{"compound": "TmGaO₃(10-10) surface", "space_group": "#185", "method": "r²SCAN", "E_surf [J/m^2]": 1.25}
{"compound": "ZrSi2-type hafnium disilicide(001) surface", "method": "r²SCAN", "E_surf [J/m^2]": 1.51}
{"compound": "CdAsP(010) surface", "space_group": "#24", "method": "r²SCAN", "E_surf [J/m^2]": 0.60}
{"compound": "Sr₆BiAl(BO₃)₆(4-3-11) surface", "space_group": "#148", "method": "r²SCAN", "E_surf [J/m^2]": 1.06}
{"compound": "InAs₂Te(100) surface", "space_group": "#123", "method": "r2SCAN+rVV10", "remark": "perhaps lowered by a distortion", "E_surf [J/m^2]": 0.19}
{"compound": "Mn₂Au₅(111) surface", "space_group": "#12", "method": "r²SCAN", "E_surf [J/m^2]": 1.21}
{"compound": "Pt4Cu5Al", "space_group": "P-1", "system": "(10-2) surface", "method": "r²SCAN", "E_surf [J/m^2]": 1.68}
{"compound": "Hf₃ZnO(001) surface", "space_group": "#63", "method": "r²SCAN", "E_surf [J/m^2]": 2.04}
{"compound": "CaCdGe(20-21) surface", "space_group": "#189", "method": "r²SCAN", "E_surf [J/m^2]": 0.92}
{"compound": "MgZn₄Se₅(132) surface", "space_group": "#82", "method": "r2SCAN+rVV10", "E_surf [J/m^2]": 0.57}
{"compound": "La2Pt4Ga3", "space_group": "Cmce", "system": "(021) surface", "method": "r²SCAN", "E_surf [J/m^2]": 1.11}
{"compound": "Zr5Al3N", "space_group": "P63/mcm", "system": "(10-11) surface", "method": "r²SCAN", "E_surf [J/m^2]": 1.90}
{"compound": "AgHgSeF(111) surface", "space_group": "#51", "method": "r²SCAN", "E_surf [J/m^2]": 0.19}
{"compound": "Fe₄CoSiB₂(102) surface", "space_group": "#140", "method": "r²SCAN", "E_surf [J/m^2]": 2.20}
{"compound": "Nb10C7", "space_group": "C2/m", "system": "(151) surface", "method": "r²SCAN", "E_surf [J/m^2]": 2.07}
{"compound": "Li₃Sn₄Se₈(01-12) surface", "space_group": "#166", "method": "r2SCAN+rVV10", "E_surf [J/m^2]": 0.43}
{"compound": "SrLaO₂(O₂)", "space_group": "#8", "system": "(201)-oriented surface", "method": "r²SCAN", "E_surf [J/m^2]": 0.62}
{"compound": "Sc₇P₃(10-12) surface", "space_group": "#186", "method": "r2SCAN+rVV10", "E_surf [J/m^2]": 1.49}
{"compound": "Zn₂SnS₄(001) surface", "space_group": "#82", "method": "r²SCAN", "E_surf [J/m^2]": 0.56}
{"compound": "Mg₃TeSe₂(22-1) surface", "space_group": "#9", "method": "r2SCAN+rVV10", "E_surf [J/m^2]": 0.69}
{"compound": "Ti₄AlN₂(023) surface", "space_group": "#63", "method": "r²SCAN", "E_surf [J/m^2]": 2.06}
{"compound": "Hf3C2O", "space_group": "C2/m", "system": "(10-1) surface", "method": "r2SCAN+rVV10", "E_surf [J/m^2]": 2.13}
{"compound": "Co₃Ni₁₃(110) surface", "space_group": "#229", "method": "r2SCAN+rVV10", "E_surf [J/m^2]": 2.88}
{"compound": "SrCaLaBiO₆(100) surface", "space_group": "#4", "method": "r²SCAN", "E_surf [J/m^2]": 1.13}
{"compound": "Th₃Mn(023) surface", "space_group": "#63", "method": "r²SCAN", "E_surf [J/m^2]": 1.12}
{"compound": "K₅Bi₂Sb₂(001) surface", "space_group": "#12", "method": "r²SCAN", "E_surf [J/m^2]": 0.24}
{"compound": "Li2SrAg2", "space_group": "I4/mmm", "system": "(110) surface", "method": "r²SCAN", "E_surf [J/m^2]": 0.61}
{"compound": "lanthanum phosphate(001) surface", "space_group": "#14", "method": "r²SCAN", "E_surf [J/m^2]": 0.71}
{"compound": "Ca₅Hg₃(001) surface", "space_group": "#140", "method": "r²SCAN", "E_surf [J/m^2]": 0.54}
{"compound": "spinel cobalt chromite(311) surface", "space_group": "#227", "method": "r²SCAN", "remark": "may be polar", "E_surf [J/m^2]": 1.90}
{"compound": "Ga₂GeTe(110) surface", "space_group": "#122", "method": "r2SCAN+rVV10", "E_surf [J/m^2]": 0.72}
{"compound": "SrLa2Se4", "space_group": "I-42d", "system": "(112) surface", "method": "r2SCAN+rVV10", "E_surf [J/m^2]": 0.80}